Simulation summary

## KIn3P2Te2 in P-4m2
N12 results
remark: without LO-TO splitting
highest zone-center phonon frequency: 308 cm-1

## Mn$_7$Pt in P$\bar{6}$m2
SevenNet-0 (machine-learned potential) results
remark: without LO-TO splitting
highest zone-center phonon frequency: 346 cm-1

## Cu$_5$Ir$_2$Ni in C2/m
PET-OMat-S (machine-learned potential) results
remark: without LO-TO splitting
highest zone-center phonon frequency: 253 cm-1

## S$_5$TeTi$_3$ in P31m
rev-vdW-DF2 results
remark: without LO-TO splitting
highest zone-center phonon frequency: 359 cm-1

## O$_6$Pd$_2$Sr in P$\bar{3}$1m
DFT (PBEsol) results
remark: doubtful: two programs disagree under PBEsol; without LO-TO splitting
highest zone-center phonon frequency: 611 cm-1

## CeFTe in P6$_3$/mmc
SevenNet-l3i5 (machine-learned potential) results
remark: without LO-TO splitting
highest zone-center phonon frequency: 211 cm-1

## Cl$_5$MnRb$_3$ in I4/mcm
HISS results
remark: without LO-TO splitting
highest zone-center phonon frequency: 316 cm-1

## SrPdGa in P-62m
DFT (PBEsol) results
remark: without LO-TO splitting
highest zone-center phonon frequency: 168 cm-1

## TiRh2Al5 in P2/m
hybrid DFT (HSE06) results
remark: without LO-TO splitting
highest zone-center phonon frequency: 426 cm-1

## H$_{11}$Na$_2$O$_8$P in Pmn2$_1$, uniaxial strain ε = +3% along [100]
r²SCAN+D3(BJ) results
remark: without LO-TO splitting
highest zone-center phonon frequency: 3589 cm-1

## C$_3$GeSn$_8$ in P3m1
PET-OMAD-S (machine-learned potential) results
remark: without LO-TO splitting
highest zone-center phonon frequency: 616 cm-1

## Cu6SbSn in P-6m2
DFT (PBEsol) results
remark: without LO-TO splitting
highest zone-center phonon frequency: 217 cm-1